Formula	System	Theory	Remark	Ground-state partial charge on Zr from Bader analysis [e]	Bader charge on Zr in the core-hole state, including the charge of the hole [e]	Range of initial-state Zr 3d5/2 core-level shifts among like atoms (max − min) [eV]
hydroxylated m-ZrO2(-111) at a bridging OH coverage of 4.5 nm⁻²	surface Zr atom (bonded to 6 O, and to Cl of the adsorbate; 1.6 Å below the adsorbate-free surface's top heavy atom; one of 2 alike) beside intact adsorbed BCl3, 0.75 nm⁻² coverage	r2SCAN on r2SCAN+rVV10 geometries	a bond of the surface opens	2.62	2.67	0.27